compound, space group, theory, direction-averaged n(0)
Be1 Ca3 N2 O1, P4/mmm, GGA-PBEsol, 2.269